PBE+D3(BJ) predicts that W2Mo2Se3Te5 [Pm] (+1.5% uniaxial strain along [010], other dimensions held) has a computed band gap of 0.00 eV.
HSE06@PBE predicts that Y2GeSiO7 [Cm] (-0.75% uniaxial strain along [001]) has a computed band gap of 6.16 eV.
HSE06@PBE gives GeSn₃O₈ [C2/m, monoclinic] a computed band gap of 2.70 eV.
HSEsol gives PdSb3 [Im-3] a computed band gap of 0.00 eV.
DFT (r2SCAN) gives Mg₂CdHgTe₄ [Cm, monoclinic] a computed band gap of 1.47 eV.
B3LYP gives zinc-blende LiF a computed band gap of 10.43 eV. In experiments on LiF (Fm-3m), the band gap is 13.6 eV (direct, at zone centre).
PBE0@PBE predicts that MgHgAl₄O₈ [F4̄3m, cubic] has a computed band gap of 4.80 eV.
hybrid DFT (HSE06) predicts that a nanosheet of NbRhS₄ has a computed band gap of 0.90 eV.
BLYP gives Mo₂RuCoSi₂ [Pmmm, orthorhombic] a computed band gap of 0.00 eV.
HSE06@PBE gives Ge₂SiN₄ [P2₁/m, monoclinic] (biaxially strained by +1% in the (001) plane) a computed band gap of 4.47 eV.
DFT (r2SCAN) gives Mg₂HgZn₂O₅ [R3m, rhombohedral] a computed band gap of 0.34 eV.
rev-vdW-DF2+U predicts that AgAlO₂ [I4mm, tetragonal] (under 8 GPa pressure) has a computed band gap of 0.00 eV. Experimentally, AgAlO2 (β, cristobalite type) at ambient pressure has a band gap of 2.95 eV.
PBE0 gives In₅Al₂NAs₆ [Imm2, orthorhombic] a computed band gap of 1.00 eV.
DFT (LDA) predicts that W₃VS₈ [P6̄m2, hexagonal] has a computed band gap of 0.00 eV.
HSE06@PBE predicts that ZnIn₂S₄ [Fd3̄m, cubic] ([111] axis strained uniaxially by +1.6%) has a computed band gap of 2.40 eV. When unstrained ZnIn2S4 (spinel, Fd-3m) is measured, the band gap is 2.4 eV (80 K, photoluminescence and resonant Raman).
HSE06@PBE gives Cs₂LiInBr₆ [P4/mmm, tetragonal] (P4/mmm atomic arrangement with 67% mixed pairs) a computed band gap of 2.28 eV.